DFT results

With HSE06, we obtain for the (001) surface of Y2Bi2O7 [P21] (ending in O over Bi, O and O, from the bulk band edges) an ionization potential (IP) of 6.0 eV.
With r2SCAN+rVV10, we obtain for the (101) face of stannite-type Cu2CdSnTe4 (top layer a half layer of Cd, then Te) an outward relaxation of surface Cd atoms relative to the slab center of -1.74 Å.
With HSE06, we obtain for the (10-1) surface of Ca4SiN4 [P21/c] (ending in Ca over Ca and 2 N, from the bulk band edges) a conduction band minimum below the vacuum level of 0.6 eV.
With r2SCAN+rVV10, we obtain for the (100) surface of Ba2Al2S5 [C2/c] (ending in S over S and Ba, from the bulk band edges) an ionization potential (IP) of 6.2 eV.
With HSE06, we obtain for interstitial hydrogen in Sr2RhSbO6 [#14] a (1+/0) charge transition level above the VBM of 1.93 eV and a (1+/0) charge transition level below the CBM of 0.10 eV.
Calculations on a self-trapped hole in In4AsP3 [#38] with r2SCAN+rVV10 (remark: no self-trapped carrier was found) yield a trapping energy of 0.00 eV.
With r2SCAN with HSE06 band edges, we obtain for a cadmium-on-zinc antisite defect in Cd2ZnO3 [#44] (at the defect's most favorable μ limit) a defect formation enthalpy with the Fermi energy at midgap of 0.34 eV.
Calculations on BaAlGe [#187] with r2SCAN yield a shortest Al–Ge bond length of 2.51 Å and a shortest Ba–Al bond length of 3.62 Å.
With r2SCAN, we obtain for a neutral vacant oxygen site in beta-tellurium trioxide (O-rich) a formation energy without structural relaxation of 2.65 eV and a change in net magnetic moment of 0.0 μ_B.
With r2SCAN, we obtain for the (10-11) face of La2Zn17 [#166] (top layer a half layer of Zn, then LaZn2) an outward relaxation of surface Zn atoms relative to the slab center of -0.34 Å.
With r2SCAN+rVV10, we obtain for the (210) face of zincblende magnesium telluride (top layer a half layer of Mg, then Te) a surface energy γ of 0.7 J m-2.
With r2SCAN, we obtain for the (102) face of Cu2InGaSe4 [#82] (top layer Se, then Cu2InGaSe2, from the bulk band edges) a conduction band minimum below the vacuum level of 4.8 eV.
With r2SCAN, we obtain for the (011) surface of Y3Pd3InAl2 [Amm2] (ending in half a plane of In over YAl) a workfunction of 3.7 eV.
With r2SCAN, we obtain for the (010) face of Ca2MgMoO6 [#14] (top layer O, then O, from the bulk band edges) a conduction band minimum below the vacuum level of 4.3 eV.
Calculations on the (110) face of BaMn3(PO4)3 [#74] (top layer a half layer of Mn, then O, from the bulk band edges) with r2SCAN yield an ionization potential (IP) of 5.1 eV.
With r2SCAN, we obtain for the (11-1) face of Sr2Pd2In [#15] (top layer In, then Sr) a surface energy γ of 0.8 J m-2.
Calculations on a vacant strontium site in SrCa(CO3)2 [#26] with HSE06 (remark: further charges may be stable) yield a (0/2-) charge transition level above the VBM of 1.35 eV and a (0/2-) charge transition level below the CBM of 5.44 eV.
Calculations on La vacancy in La2Si2O7 [P1] (site 1a at 0.06 0.53 0.48) with r2SCAN with HSE06 band edges yield a (1+/0) charge transition level above the VBM of 0.99 eV, a (1+/0) charge transition level below the CBM of 5.17 eV, a (2-/3-) charge transition level above the VBM of 1.96 eV and a (2-/3-) charge transition level below the CBM of 4.20 eV.
With PBE0, we obtain for the tin-vacancy pair (Sn_In–Va_O) in bixbyite indium oxide [#206] a (3+/1+) charge transition level above the VBM of 2.51 eV.
With HSE06 on a learned potential's paths, we obtain for Zn migration by the vacancy mechanism in ZnIn2SnO6 [R3] (charge: 2, path: the easiest) an activation energy for migration of 3.36 eV.
With HSE06, we obtain for hafnium at the indium position in ZnInGaO4 (indium gallium zinc oxide) [#160] (remark: further charges may be stable) a (1+/0) charge transition level above the VBM of 3.00 eV and a (1+/0) charge transition level below the CBM of 0.03 eV.
With r2SCAN+rVV10 with HSE06 band edges, we obtain for fluorine at the selenium position in SrCa2Se3 [#164] (Wyckoff position 2d (1/3, 2/3, 0.82)) a (1+/0) charge transition level above the VBM of 2.92 eV and a (1+/0) charge transition level below the CBM of 0.05 eV.
With HSE06, we obtain for the (110) surface of orthorhombic SiS2 [Ibam] (ending in S over S and 2 Si, from the bulk band edges) a conduction band minimum below the vacuum level of 3.0 eV.
With r2SCAN+rVV10 with HSE06 band edges, we obtain for fluorine at the selenium position in Cu2CdGeTe2Se2 [#42] (at the defect's most favorable μ limit) a defect formation enthalpy with the Fermi energy at midgap of 1.54 eV.